Computed values

HSE12s run on A15 V3Sn (space group Pm-3n), arsenic substitutional on tin (As(Sn)), 1 in 8 finished: density of states N(E) averaged over approximately E_F ± 0.4 eV = 0.776 states/eV per atom
HSE run on ScPt2Zn2Ga2 (space group R-3m), neutral scandium antisite on the gallium site (Sc(Ga)), 28-atom cell finished: density of states N(E) averaged over approximately E_F ± 0.4 eV = 0.354 states/eV per atom
SOGGA run on Sn3AsTe2 (space group P-1), selenium substitutional on tellurium (Se(Te)), 1 in 12 finished: density of states N(E) averaged over approximately E_F ± 0.4 eV = 0.440 states/eV per atom
HSE run on Ca4AuBi3 (space group P4/mmm), mercury substitutional on gold (Hg(Au)), 1 in 4 finished: density of states N(E) averaged over approximately E_F ± 0.4 eV = 0.265 states/eV per atom
HISS run on Ta2Si (space group Pnma), neutral Ta vacancy (9-fold site), 24-atom cell finished: density of states N(E) averaged over approximately E_F ± 0.4 eV = 0.283 states/eV per atom
rMS-RPBEl run on CrNi3S4 (space group P-43m), chlorine substitutional on sulfur (Cl(S)), 1 in 16 finished: density of states N(E) averaged over approximately E_F ± 0.4 eV = 0.651 states/eV per atom, spin polarisation near the Fermi level = -16.59 %, total spin moment per cell = 4.392 μB, highest spin moment of any atom = 0.297 μB
HSE12s run on Ir3PtAl4 (space group P4/mmm), neutral vacant platinum site (Va(Pt)), 32-atom cell finished: density of states N(E) averaged over approximately E_F ± 0.4 eV = 0.151 states/eV per atom
HSE run on BeCu2GeSe4 (space group I-42m), phosphorus substitutional on selenium (P(Se)), 1 in 16 finished: density of states N(E) averaged over approximately E_F ± 0.4 eV = 0.166 states/eV per atom
GGA-PBEsol run on ordered Sn0.5Si3.5Ge3C (space group Imm2), neutral tin antisite on the silicon site (Sn(Si)) (next to 4 Ge), 32-atom cell finished: density of states N(E) averaged over approximately E_F ± 0.4 eV = 0.251 states/eV per atom
r²SCAN+D3(BJ)+SOC run on MgWPt2 (space group P4/mmm) finished: density of states N(E) averaged over approximately E_F ± 0.4 eV = 0.456 states/eV per atom
r²SCAN+SOC run on Sr2CaYMg8Pt4 (space group Cm) finished: density of states N(E) averaged over approximately E_F ± 0.4 eV = 0.514 states/eV per atom
HSE run on TiS (space group P6_3/mmc), phosphorus substitutional on sulfur (P(S)), 1 in 18 finished: density of states N(E) averaged over approximately E_F ± 0.4 eV = 0.365 states/eV per atom
LDA run on AlB2-type VB2 (space group P6/mmm) finished: density of states N(E) averaged over approximately E_F ± 0.4 eV = 0.406 states/eV per atom
GGA-PBEsol run on B1 PuS, nitrogen substitutional on sulfur (N(S)), 1 in 16 finished: density of states N(E) averaged over approximately E_F ± 0.4 eV = 2.628 states/eV per atom, spin polarisation near the Fermi level = 87.23 %, total spin moment per cell = 87.67 μB, highest spin moment of any atom = 4.788 μB
r²SCAN-L run on ScAgZn2 (space group Fm-3m) finished: density of states N(E) averaged over approximately E_F ± 0.4 eV = 0.388 states/eV per atom
LDA run on Ge6Si3C (space group I-4m2) finished: density of states N(E) averaged over approximately E_F ± 0.4 eV = 0.065 states/eV per atom
r²SCAN run on MnCo6P4 (space group P-6m2), Ni substituting for Co (11-fold site), 16.7% Ni finished: density of states N(E) averaged over approximately E_F ± 0.4 eV = 0.487 states/eV per atom, spin polarisation near the Fermi level = -17.24 %, total spin moment per cell = 3.979 μB, highest spin moment of any atom = 3.951 μB
r²SCAN run on delta-WN, lanthanum substitutional on tungsten (La(W)), 1 in 18 finished: density of states N(E) averaged over approximately E_F ± 0.4 eV = 0.247 states/eV per atom
r²SCAN+rVV10 run on TiTa3V8 (space group P3m1) finished: density of states N(E) averaged over approximately E_F ± 0.4 eV = 1.198 states/eV per atom
HSE run on Y4PtIn3 (space group P4/mmm), gold substitutional on platinum (Au(Pt)), 1 in 4 finished: density of states N(E) averaged over approximately E_F ± 0.4 eV = 0.445 states/eV per atom
BEEF-vdW run on Nb4V3C2N5 (space group Imm2), tantalum substitutional on niobium (Ta(Nb)) (site 3 of 4), 25% Ta finished: density of states N(E) averaged over approximately E_F ± 0.4 eV = 0.558 states/eV per atom, spin polarisation near the Fermi level = 9.88 %, total spin moment per cell = 1.321 μB, highest spin moment of any atom = 1.166 μB
r²SCAN-L run on Ca2CuN2 (space group I4/mmm) finished: density of states N(E) averaged over approximately E_F ± 0.4 eV = 0.622 states/eV per atom
HSE run on V7Ge (space group Pm-3), arsenic substitutional on germanium (As(Ge)), 1 in 4 finished: density of states N(E) averaged over approximately E_F ± 0.4 eV = 0.621 states/eV per atom
MS0 run on Hf3Si2 (space group P4/mbm), Mg substituting for Hf (4-fold site), 1 in 24 finished: density of states N(E) averaged over approximately E_F ± 0.4 eV = 0.614 states/eV per atom
LDA run on Al4Zr2C5 (space group C2/m), scandium substitutional on zirconium (Sc(Zr)), 1 in 6 finished: density of states N(E) averaged over approximately E_F ± 0.4 eV = 0.179 states/eV per atom
r²SCAN+SOC run on Hf2TiNbSi8 (space group Pm), zirconium substitutional on hafnium (Zr(Hf)) (site 1 of 2), 1 in 4 finished: density of states N(E) averaged over approximately E_F ± 0.4 eV = 0.338 states/eV per atom
r²SCAN run on Mg3Rh3In (space group R-3m), neutral indium antisite on the magnesium site (In(Mg)), 28-atom cell finished: density of states N(E) averaged over approximately E_F ± 0.4 eV = 0.262 states/eV per atom
r²SCAN run on Ba2PtCuSb2 (space group P-6m2) (remark: doubtful) finished: density of states N(E) averaged over approximately E_F ± 0.4 eV = 0.342 states/eV per atom
MS2 run on Sc5CN4 (space group I4/m) finished: density of states N(E) averaged over approximately E_F ± 0.4 eV = 0.279 states/eV per atom
BEEF-vdW run on Ta4Se3S3 (space group Pm) finished: density of states N(E) averaged over approximately E_F ± 0.4 eV = 0.416 states/eV per atom
HSEsol run on MoCoGe4 (space group Pmc21), neutral Mo interstitial, 24-atom cell finished: density of states N(E) averaged over approximately E_F ± 0.4 eV = 0.266 states/eV per atom
rev-vdW-DF2 run on YPdTl (space group P31m) finished: density of states N(E) averaged over approximately E_F ± 0.4 eV = 0.619 states/eV per atom